- amorphous Ga2O3, Ga atom (bonded to 5 O; 2.33 Å from the defect) at interstitial H (charge -1; as a hydroxyl; nearest metals Ga at 2.3 Å, Ga at 2.5 Å, Ga at 2.6 Å, Ga at 2.9 Å and Ga at 3.2 Å): HSE06 on r²SCAN geometries (remark: such values missed their lab check; a learned potential made the glass; metals trap two of the electrons, and in HSE06 such forms are almost never as stable as charge +1; includes a lasting rearrangement of the glass) ⁷¹Ga QCC (C_Q) 14.3 MHz
- Cu2O(100) with 5.6 bridging OH/nm² (model of native copper oxide), trimethoxy(propyl)silane adsorbed, 1.43 nm² supercell: transition-state theory on r²SCAN+rVV10 (remark: not checked against measurements) Arrhenius E_a for molecular desorption at 250 °C 1.03 eV, log10 of the prefactor of molecular desorption in s⁻¹ at 250 °C 19.4, decadic logarithm of the molecular desorption rate constant in s⁻¹ at 150 °C 7.1, decadic logarithm of the molecular desorption rate constant in s⁻¹ at 250 °C 9.5, decadic logarithm of the molecular desorption rate constant in s⁻¹ at 350 °C 11.1, decadic logarithm of the molecular desorption rate constant in s⁻¹ at 450 °C 12.2